Simulation summary

crystal & space group & experiment & method & static dielectric constant \\
\hline
NiTaVO$_6$ (nickel tantalum vanadium oxide) & C2/m & - & r²SCAN, with HSE06's ε∞ & 22.7 \\
ZrNbO$_3$N & P2$_1$/c & - & hybrid DFT (HSE06) & 23.9 \\
Bi$_2$S$_3$ (bismuth sulfide) & Pnma & static permittivity = 100 (single crystal) & HSE06+D3 & 64.8 \\
Mg$_5$Sn$_3$(CN$_2$)$_2$N$_6$ & R$\bar{3}$m & - & DFT (r2SCAN) & 16.2 \\
Li3LaTi2Nb2O12 & R3 & - & hybrid DFT (HSE06) & 164.6 \\
Bi$_2$Ti$_2$O$_7$ (bismuth titanium oxide) & Cc & Bi2Ti2O7 (Fd-3m): static permittivity = 104 & r²SCANh & 119.8 \\
KGaTe$_2$ (potassium gallium telluride) & I4/mcm & - & r²SCAN+rVV10 & 10.1 \\
Li$_2$C$_6$H$_2$O$_4$·2H$_2$O & C2/m & - & DFT (r2SCAN) & 5.8 \\
La2NiTiO6 & P21/m & - & r²SCAN+U, with HSE06's ε∞ & 36.7 \\
CdZn3S4 & P-43m & - & DFT (r2SCAN) & 8.8 \\
NaLi2PO4 & Pmn21 & - & DFT (r2SCAN) & 5.7 \\
columbite CaNb$_2$O$_6$ & - & static permittivity = 22.8 (298 K, component 11, at 5-500 kHz) & DFT (r2SCAN) & 19.1 \\